First-principles data

With GGA-PBEsol, we obtain for Ba2V3O9 in P21 (-0.5% biaxial strain in the (001) plane) a net magnetic moment of 0.07 μB per atom.